Simulation summary

At the LDA on r²SCAN+rVV10 geometries level, a freestanding (011)-oriented Hf₀.₅Zr₀.₅O₂ thin film 8 cation layers thick, cut from the ferroelectric orthorhombic Pca2_1 phase (1×2 slab, polar along c, layer-by-layer Hf/Zr ordering, each 75 Å² cell carrying 3 added OH⁻ on its positive face and as many H⁺ on its negative face) (remark: not checked against measurements; it may have no barrier to the lower form; sensitive to the arrangement of H; only metastable) shows an E_vac at the face with positive polarisation charge referenced to E_vac at the face with negative polarisation charge of -0.22 eV. At the LC-ωPBE-D3(BJ)/SMD//B3LYP-D4 with no outer waters level, the aqueous conversion of [Mg(C2H4NO2)(OH)(H2O)3] (octahedral, singlet, ligand bound by 1 amine N and 1 carboxyl O) to [Mg(C2H4NO2)(OH)(H2O)2] (trigonal bipyramidal, singlet, ligand bound by 1 amine N and 1 carboxyl O) (balanced by liquid water; ligand, in any protonation state: glycinate) (remark: not checked against measurements) shows a standard ΔG at 25 °C of -4.7 kJ/mol. According to LAK on r²SCAN geometries, a Zn atom (neighbours O at 1.86, 1.88 and 2.00 Å; nearest metal In at 2.82 Å; 4.59 Å from the defect) at an O vacancy holding one H (charge 0; as H on metal; the missing O was bonded to 1 In and 2 Ga; nearest metals Ga at 1.7 Å, Ga at 1.7 Å, Zn at 2.9 Å, In at 3.4 Å and Zn at 3.5 Å) in a-InGaZnO₄ model prepared by cooling at 270 K/ps (remark: not checked against measurements; a learned potential made the glass; the isotropic part lacks core polarization; this form is never the stable one in HSE06) has an isotropic ⁶⁷Zn hyperfine coupling constant of 88.0 MHz, a zinc-67 principal hyperfine parameter A of smallest magnitude of 75.0 MHz, a principal ⁶⁷Zn hyperfine coupling constant of intermediate magnitude of 80.0 MHz and a ⁶⁷Zn hyperfine principal value (largest in magnitude) of 108 MHz. According to ωB97M-V//ωB97X-D3(BJ), the gas-phase protolysis Pt(MeCp)(CH3)2(OH) + H2O → Pt(MeCp)(CH3)(OH)2 + CH4 has an Eckart tunneling correction factor for the highest transition state at 100 °C of 5.2, an Eckart tunneling correction factor for the highest transition state at 200 °C of 2.5, an Eckart tunneling correction factor for the highest transition state at 300 °C of 1.8 and an Eckart tunneling correction factor for the highest transition state at 400 °C of 1.5. At the r2SCAN level, Na-substituted wurtzite Zn₀.₆₇Mg₀.₃₃O, 8.33% on cation sites, with 4.17% of O sites vacant to compensate (stress-free, Zn₂₈Mg₁₆Na₄O₄₆ SQS supercell, one configuration, monodomain) (remark: not checked against measurements) shows a piezoelectric constant e33 of 1.41 C/m², a piezoelectric constant e31 of -0.45 C/m², a piezoelectric constant e15 of -0.46 C/m² and a clamped-film piezoelectric coefficient e31,f of -1.22 C/m². At the PBEsol on r²SCAN geometries level, Li diffusion by exchange with a vacancy in tantalum nitride (TaN) (space group P6̄m2, hexagonal) (substitutional on the Ta site, paired with V_Ta) (remark: not checked against measurements; a structure wasn't relaxed in its final electronic state; activation energies built on it missed their lab check) shows a migration energy in the (001) plane of 2.91 eV, an upper bound on the barrier to 3D long-range migration, Em of 4.57 eV and a maximum saddle-point energy of the dopant-moving jumps, with the lowest dopant–vacancy pair as zero of 0.53 eV. According to optB88-vdW//rev-vdW-DF2, the reaction RuCl4(g) + 2 [Al(CH3)2Cl]2(g) → Ru(s) + 4 Al(CH3)Cl2(g) + 4 CH3(g) (remark: this method missed its lab check, putting depositions too far uphill) has a ΔE_elec of reaction of 3.84 eV, a reaction free energy at 200 °C with each gas at 1 bar of -0.32 eV, a reaction free energy at 300 °C with each gas at 1 bar of -1.08 eV and a reaction free energy at 400 °C with each gas at 1 bar of -1.84 eV. According to r²SCAN+rVV10, a ferroelectric o-phase (Pca21) ZrO₂ (111) layer between two grounded Ru (0001) contacts (6 cation planes thick, hcp Ru strained to fit the film, abrupt single-domain model, polarization counted from cubic fluorite, with 1/2 O removed for each outermost cation at its top interface, polarized toward the top interface, planes counted from the interface that the polarization points away from) (remark: not checked against measurements) has a g(EF) for cation layer 1 of 0.097 per eV per cation, a g(EF) for cation layer 2 of 0.0053 per eV per cation, a g(EF) for cation layer 3 of 0.00034 per eV per cation, a g(EF) for cation layer 4 of 0.00039 per eV per cation, a g(EF) for cation layer 5 of 0.0086 per eV per cation and a g(EF) for cation layer 6 of 0.17 per eV per cation. According to HSE06, the complex formed by F at an interstitial site and a Sn substitutional in silicon-I (total magnetic moment 1 μB for q = 0 and 0 μB for q = -1, metastable configuration at q = 0) (remark: one charge is never the lowest (negative U); such energies were too low in their lab check) has a vertical emission energy for recombination of a conduction band electron with the defect in charge state 0 of 0.68 eV, a vertical defect-to-conduction-band transition energy, initial charge -1 of 1.03 eV, an Eem for hole capture at q = -1 (vertical, if radiative) of 0.11 eV and a vertical photoionization energy for hole emission from charge state 0 of 0.46 eV. At the HSE06 level, polar orthorhombic (Pca2_1) HfO₂, Y on 12.5% of cation sites, Ge on 6.25% of cation sites, compensating O vacancies on 3.12% of O sites (stress-free, one Hf₂₆Y₄Ge₂O₆₂ SQS, monodomain, 1 = long axis, 3 = polarization direction with fluorite as the nonpolar reference) (remark: not checked against measurements) shows a piezoelectric strain constant d31 of -3.1 pm/V, a piezoelectric strain constant d32 of -1.1 pm/V, a piezoelectric strain constant d15 of 0.4 pm/V and a piezoelectric strain constant d24 of 10.2 pm/V. According to RPBE at r²SCAN's lattice, the complex formed by a Sc dopant on a Ga site and a F dopant on a N site in hexagonal gallium nitride (q = +2, point group Cs) has a F–Sc bond length at the defect of 2.092 Å. According to r2SCAN, polar Pca2₁ Hf₀.₅Zr₀.₅O₂ with cation-site fractions of 3.12% Mg and 6.25% Ta (unstressed, disorder represented by a single Zr₁₅Hf₁₄Ta₂MgO₆₄ quasirandom cell) (remark: not checked against measurements) has a unit-cell edge length a of 5.260 Å, a lattice constant b of 5.035 Å and a c-axis length of 5.069 Å. At the r2SCAN level, an O atom (bonded to 1 In and 2 Ga at 1.81 to 2.08 Å) in amorphous oxide of In and Ga in the atomic ratio 1:5 (defect-free quenched configuration #8) (remark: such values missed their lab check; a learned potential made the glass) shows a NQCC C_Q for ¹⁷O of 6.08 MHz and an EFG tensor asymmetry of 0.69. According to r2SCAN, diffusion of the pair of substitutional S and a vacancy on Si sites along the (103)[010] symmetric tilt grain boundary in C11b WSi2 (remark: not checked against measurements) has an activation energy for migration along [010] of 1.95 eV, an activation energy for migration along [3̄01] of 2.47 eV, a migration barrier along the easiest direction, referenced to bulk of 0.67 eV and a migration barrier in the easiest direction minus the bulk's, plus the segregation energy of -0.56 eV. According to RPBE on r²SCAN geometries, In on N's site in Nb2N (space group P-31m) (the lowest of the inequivalent sites) (remark: not checked against measurements) has an E_sol(In) vs. bulk In and N₂ of 8.79 eV. At the PBEsol level, perovskite SrHfO₃ with 1 Zn and 2 Nb both substituting for Hf per 8 formula units (lowest-energy configuration found, zero stress, SG P1̄, pseudocubic a ≤ b ≤ c, single-domain, 0 K, strain held fixed) (remark: the same calculation in r2SCAN+rVV10 missed its lab check) shows a smallest principal static dielectric constant εs,min of 36.1, a middle eigenvalue of the static dielectric tensor of 39.3 and a largest principal component of the total (electronic + ionic) static dielectric tensor of 47.1. At the HSE06 level, the complex formed by a Sc dopant on an Al site and a Li dopant on an Al site in w-aluminum nitride (charge -1, spin 1/2, about Cs symmetry, nucleus: Al with 4 N at 1.85 to 1.91 Å, 1.85 Å from the atom with the most spin, mean of 2 alike) (remark: the isotropic part lacks core polarization) shows a ²⁷Al isotropic hyperfine coupling constant of -25.4 MHz and a ²⁷Al anisotropic hyperfine constant b (A∥ = a + 2b) of 1.08 MHz. According to RPBE ΔSCF on r²SCAN+rVV10 geometries, a Co atom (bonded to 5 C, and to 2 Al and 2 Ru of the surface) of intact adsorbed CoCp2 on bare RuAl(110) (coverage 1.00 per nm²) (remark: not checked against measurements; partly dissociated, with a bond stretched by over 18%; may be in another magnetic state; at best metastable, as a reacted form is lower; less sure for a transition metal in a compound) has a core-level Co 2p3/2 binding-energy shift (relative to Co bonded to 7 C in gaseous CoCp(CO)2, after adding the adsorbate-free surface's work function) of -3.80 eV. According to PBEsol on HSE06 geometries, Pt on Al's site in α-Al2O3 (space group R-3c) (charge -1, spin 1, about C3 symmetry, nucleus: O with 4 Al at 1.81 to 2.01 Å, 4.23 Å from the atom with the most spin, mean of 3 alike) has a Fermi contact hyperfine coupling a_iso of ¹⁷O of -3.07 MHz, an anisotropic ¹⁷O hyperfine coupling constant b (A∥ = a + 2b) of -0.56 MHz and a site spin magnetisation (Voronoi-cell integration) of 0.006 electrons. At the r2SCAN level, tin at the Σ7 (321)[1̄11] symmetric tilt grain boundary in fcc rhodium (one impurity atom per 0.81 nm²) (remark: not checked against measurements; the host has moments that may be an artifact) shows a free surface segregation energy E_seg (bulk Rh substitutional reference, most stable site on either fracture surface, exothermic negative) of -1.84 eV. At the PBEsol on r²SCAN geometries level, vanadium diffusion by exchange with a vacancy in Ti₂AlC (space group P6₃/mmc, hexagonal) (from substitutional V on the Al sublattice plus an Al vacancy, the most stable pair having V on an Ti site) (remark: not checked against measurements; an upper bound; activation energies built on it missed their lab check) shows a migration energy in the (001) plane of 1.36 eV and a maximum saddle-point energy of the dopant-moving jumps, with the lowest dopant–vacancy pair as zero of 1.12 eV. At the HSE06 on r²SCAN geometries level, an O atom (bonded to 1 Ga and 3 Zn; 2.99 Å from the defect) at an O vacancy holding two H (charge 0; as two H on metals; the missing O was bonded to 1 Ga and 3 Zn; nearest metals Ga at 1.7 Å, Zn at 2.2 Å, Zn at 2.4 Å, Zn at 2.5 Å and Zn at 3.3 Å) in amorphous oxide of Ga and Zn in the atomic ratio 1:2 (remark: such values missed their lab check; a learned potential made the glass; includes a lasting rearrangement of the glass) shows a NQCC C_Q for ¹⁷O of -3.81 MHz. According to r²SCAN on r²SCAN+rVV10 geometries, a Cl atom (bonded to B; accepting an H bond from O; one of 3 alike) of intact adsorbed BCl3 on hydroxylated α-quartz SiO₂(101̄0) with 7.6 vicinal silanol groups per nm² (adsorbate coverage of 0.76 per nm²) has an initial-state Bader charge of Cl (no core hole) of -0.70 e, a net Bader charge of the core-ionized chlorine atom, core-hole charge included of 0.05 e, a Bader electron gain ΔN of the adsorbate in response to core ionization (overestimates the transferred charge) of 0.11 and a spread of the Cl 2p3/2 initial-state shifts across like atoms (highest minus lowest) of 0.26 eV. According to RPBE//r²SCAN+rVV10, the reaction YCl3(CO)* + 3 H* (on O) → Y vacancy holding 3 H + YCl3(CO)(g) at a top Y atom (originally bonded to 5 O) on bare bixbyite Y2O3(111) (1.94 nm² cell) (remark: not checked against measurements; a state may be metastable) has an energy required for desorption of the etch product of 4.23 eV. According to HSE06 on r²SCAN geometries, an O atom (neighbours Ga at 1.86 Å (which has 3 O), Ga at 1.90 Å (4 O), Zn at 2.07 Å (5 O), Zn at 2.46 Å (5 O); 2.83 Å from the defect) at an O vacancy holding one H (charge 0; as H on metal; the missing O was bonded to 1 Ga and 2 Zn; nearest metals Zn at 1.6 Å, Ga at 1.9 Å, Zn at 1.9 Å, Zn at 3.1 Å and Zn at 3.5 Å) in amorphous oxide of Ga and Zn in the atomic ratio 1:5 (remark: a learned potential made the glass; it may ionize in a larger cell; this form is never the stable one in HSE06) has a site-projected s spin magnetisation (PAW sphere) of 0.008 electrons and a l = 1 projected spin population in the atom's PAW augmentation sphere of 0.061 electrons. According to TASK on r²SCAN geometries, heavily oxygen-doped BAs (F-43m, 2.3×10²¹ dopant atoms/cm³ on 6.25% of the arsenic sites) (neutral dopants in a periodic supercell, undoped r2SCAN lattice parameters, C2v site symmetry, without SOC) (remark: not checked against measurements; the valence band edge is ill-defined) has a calculated average energy above Ev of the dopant-induced gap band in the minority-spin channel of 1.43 eV, a calculated lowest energy of the in-gap impurity band in the minority-spin channel with respect to the valence band edge of 1.07 eV, a calculated top of the minority-spin in-gap impurity band relative to the VBM of 1.70 eV, an occupancy of the minority-spin in-gap impurity band of 0.0 %, an O character of the minority-spin in-gap impurity band of 4 % and a contribution of the atoms neighboring O to the minority-spin in-gap impurity band of 41 %. At the r2SCAN level, Al-site Cu at the commensurate NiAl(110)/3C-SiC(111) heterointerface, Si-terminated on the SiC side (substitution at the most open Al site, coverage one solute per 1.16 nm², 10 and 14 surface cells matched, relative rotation 10.9°, SiC strained 1.4% and -0.6%) (remark: not checked against measurements; an idealized interface, with no sites tried inside the SiC) shows a segregation energy relative to a substitutional site in bulk NiAl (negative = favorable segregation) of -0.25 eV. According to RPBE on rescaled r²SCAN geometries, a free-standing 1.08 nm thick (001) film of zirconium trialuminide (Al₃Zr) (space group I4/mmm, tetragonal) (D0_23, 7-layer slab, both surfaces Al-terminated, cut 2.14 Å above the underlying Al/Zr layer, T = 300 K, transport along [010]) (remark: not checked against measurements) has a conductance per unit width in the ballistic limit (Fermi energy shifted by -0.2 eV) of 8.39 G₀/nm, a conductance per unit width in the ballistic limit (Fermi energy shifted by -0.1 eV) of 8.55 G₀/nm, a conductance per unit width in the ballistic limit (Fermi energy shifted by +0.1 eV) of 7.18 G₀/nm and a conductance per unit width in the ballistic limit (Fermi energy shifted by +0.2 eV) of 7.20 G₀/nm. At the r2SCAN level, Cu substituting for Sc at the coincidence interface of Al₃Sc(111) with Ta-terminated WC-type TaN(0001) (Γ = 1/0.87 atoms/nm², 1:4 interface supercell, twisted by 0°, TaN lattice strained -1.6% and -1.6%) (remark: not checked against measurements; an idealized interface, with no sites tried inside the TaN; the host has moments that may be an artifact; the conductor would break within itself first) shows a fracture-surface segregation energy of a substitutional solute relative to bulk Al₃Sc, solute on the Al₃Sc side (negative if bound) of -0.54 eV. According to r²SCAN+rVV10, the reaction B-N + HCl → B-Cl + H-N of one molecule with one B-N bond in amorphous sp² network of BN (product structure, from one representative bond of length 1.46 Å between the attacked B (bound to 3 N) and the departing N (bound to 3 B, at 121° and 129° to the bond)) (remark: the glass is a bond-switching model; the molecule splits at another bond first) has a leaving-group distance d(B–N_lg) at the attacked B of 2.34 Å, an internuclear distance r between the attacked boron and the chlorine of the attacking molecule of 1.78 Å, a distance between the Cl of the molecule and the transferred H of 2.43 Å and a distance between the leaving-group nitrogen and the transferring hydrogen of 1.01 Å. At the RPBE on rescaled r²SCAN geometries level, cleavage through a sheet of Mg on Ir sites in the (111) plane of iridium (Ir) (space group Fm3̄m, cubic) (Γ_Mg = 3.91 nm⁻² (1 per 4 primitive 2D cells), cell charge q = 0, cleaved between atomic planes spaced by 2.22 Å) (remark: not checked against measurements) shows a rigid ΔW_sep per Mg atom (doped minus pure crystal) of 0.00 eV, a σ_max of the rigid traction–separation curve (estimated at the r²SCAN peak position) of 35.1 GPa and a relative change in maximum cleavage stress with respect to the pristine crystal, estimated at the separation where the r²SCAN traction peaks of -6.0 %. According to LDA, Zn/F co-substituted anatase TiO₂ with 1 Zn on the Ti sublattice and 2 F on the O sublattice per 16 f.u. (lowest-energy arrangement identified, zero stress, space group P4̄m2, ideal anatase cell setting with a ≤ b) (remark: not checked against measurements) has a unit-cell edge length a of 3.754 Å, a lattice parameter b of 3.754 Å, a cell length c of 9.468 Å and a cell volume per formula unit of 33.36 Å^3.